DFT results

r2SCAN run on PtN2 (Pa-3), +1.6% biaxial strain in the (001) plane, other dimensions held finished: hole mass (harmonic mean over directions) = 0.229 m_e, energy relative to the unstrained cell = 12.09 meV/atom, mean in-plane stress, positive in tension = 12.35 GPa
LDA run on orthorhombic BaSrHfS4 (Cmmm), biaxially strained by +1% in the (001) plane (remark: doubtful) finished: hole mass (harmonic mean over directions) = 0.834 m_e